AlB2-type ZrB2 (space group P6/mmm), gadolinium-on-zirconium substitution, sublattice concentration 1/8 by v2-sregTM => density of states within about 0.4 eV of the Fermi level 0.109 states/eV per atom, spin polarisation near the Fermi level -2.65 %, net spin moment of the cell 7.032 μB, largest spin moment on one atom 6.793 μB
L12 FePt3 (space group Pm-3m) by v2-sregTM (remark: not the ground state) => density of states within about 0.4 eV of the Fermi level 0.982 states/eV per atom, spin polarisation near the Fermi level -37.12 %, largest spin moment on one atom 3.280 μB; vs experimental value: ordered moment 3.3 μB (for Fe)